HSE06 on r²SCAN geometries predicts that an In atom (bonded to 5 O; 2.99 Å from the defect) at an O vacancy (charge +2; the missing O was bonded to 1 In, 1 Ga and 2 Zn; nearest metals Zn at 1.9 Å, Ga at 2.1 Å, Zn at 2.5 Å, In at 3.0 Å and Ga at 3.1 Å) in amorphous InGaZnO4 (remark: such values missed their lab check, which had only other elements; a learned potential made the glass) has a QCC C_Q for In-115 of -156 MHz.

HSE06 on r²SCAN geometries gives an In atom (neighbours O at 2.07, 2.08 and 2.12 Å; H at 1.76 Å; nearest metal Ga at 3.28 Å; 1.76 Å from the defect) at an O vacancy holding two H (charge +2; as one H on metal and a hydroxyl; the missing O was bonded to 2 In and 1 Ga; nearest metals In at 2.1 Å, In at 2.4 Å, Ga at 2.4 Å, Ga at 3.2 Å and Zn at 3.5 Å) in amorphous In-Ga-Zn oxide (In:Ga:Zn = 3:1:2) (remark: such values missed their lab check, which had only other elements; a learned potential made the glass) a QCC C_Q for In-115 of -163 MHz and an electric-field-gradient (EFG) asymmetry η of 0.89.

r²SCAN with semicore states predicts that an In atom (bonded to 5 O at 2.06 to 2.21 Å) in amorphous In-Ga-Zn-O (In:Ga:Zn = 2:2:1) (quenched sample no. 6, free of defects) (remark: such values missed their lab check, which had only other elements; a learned potential made the glass; the sign means little, as η is near 1) has a QCC C_Q for In-115 of 229 MHz.

LAK on r²SCAN geometries predicts that an In atom (bonded to 5 O; 4.00 Å from the defect) at an O vacancy holding one H (charge +1; as H on metal; the missing O was bonded to 3 In and 1 Zn; nearest metals Zn at 2.2 Å, In at 2.2 Å, In at 2.3 Å, In at 2.3 Å and Zn at 3.4 Å) in amorphous In-Zn mixed oxide with a molar In-to-Zn ratio of 2:1 (remark: such values missed their lab check, which had only other elements; a learned potential made the glass) has a QCC C_Q for In-115 of -83 MHz.

r²SCAN gives an In atom (bonded to 6 O; 2.58 Å from the defect) at interstitial H (charge +1; as a hydroxyl; nearest metals In at 2.4 Å, In at 2.5 Å, In at 2.6 Å, Ga at 3.1 Å and In at 3.1 Å) in amorphous In-Ga-Zn-O (In:Ga:Zn = 3:1:1) (remark: such values missed their lab check, which had only other elements; a learned potential made the glass) a QCC C_Q for In-115 of -291 MHz and an electric-field-gradient (EFG) asymmetry η of 0.70.

r²SCAN gives an In atom (bonded to 6 O; 2.68 Å from the defect) at interstitial H (charge +1; as a hydroxyl; nearest metals In at 2.5 Å, In at 2.6 Å, In at 2.7 Å, In at 2.7 Å and In at 3.0 Å) in amorphous In-Ga-Zn-O (In:Ga:Zn = 5:1:3) (remark: such values missed their lab check, which had only other elements; a learned potential made the glass) a QCC C_Q for In-115 of -87 MHz and an electric-field-gradient (EFG) asymmetry η of 0.65.

HSE06 on r²SCAN geometries predicts that an In atom (bonded to 4 O and 1 H; to 6 O without the defect; 1.79 Å from the defect) at an O vacancy holding two H (charge +2; as one H on metal and a hydroxyl; the missing O was bonded to 1 In and 2 Ga; nearest metals In at 1.8 Å, Ga at 1.8 Å, Ga at 2.7 Å, Ga at 2.9 Å and Ga at 3.5 Å) in amorphous In-Ga oxide (In:Ga = 3:1) (remark: such values missed their lab check, which had only other elements; a learned potential made the glass) has a QCC C_Q for In-115 of 302 MHz.

r²SCAN gives an In atom (bonded to 5 O at 2.07 to 2.23 Å) in amorphous In-Ga-Zn-O (In:Ga:Zn = 4:2:3) (quenched sample no. 2, free of defects) (remark: such values missed their lab check, which had only other elements; a learned potential made the glass; the sign means little, as η is near 1) a QCC C_Q for In-115 of -162 MHz and an electric-field-gradient (EFG) asymmetry η of 0.98.